Compound  Symmetry  Method  Remark  Maximum zone-center phonon frequency (no LO-TO splitting) [cm^-1]
MgAg2GeS4  #82  PET-MAD-S 1.6 (machine-learned potential)  without LO-TO splitting  362